Calculated properties

At the DFT-PBEsol level, Hf2Ti2NbN5 (space group Cm) shows a near-Fermi-level density of states (DOS, window half-width ≈ 0.4 eV) of 0.372 states/eV per atom.

According to DFT-PBEsol, the (11-20) surface of CdZnS2 (space group P3m1) (3.9 Å film) has a valence band maximum below the vacuum level of 6.3 eV.

According to PBE0@PBE, a nanosheet of GaAlO3 (space group R3m, #160) (number of layers: 1) (remark: doubtful) has an electron affinity of 3.8 eV.

At the HSE06@PBE level, Zr2SnSiO8 (space group P-1, #2) shows a calculated electronic band gap of 4.7 eV.

According to DFT-PBEsol, Co3Si2(11-20) (space group P-6m2, #187) (film thickness 3.8 Å) has a specific surface energy of 2.1 J/m2.

According to DFT (LDA), the (110) surface of LiMg2Ga (space group Fm-3m) (9.2 Å film) has a workfunction of 4.0 eV.

At the DFT (LDA) level, a nanosheet of NiBr2 (space group R-3m, #166) (2 layers thick) shows an energy of cleavage of 0.2 J/m2.

According to DFT-HSE06, Si2N2O(010) (space group Cmc21, #36) (film thickness 5.5 Å) has a valence band maximum below the vacuum level of 7.3 eV.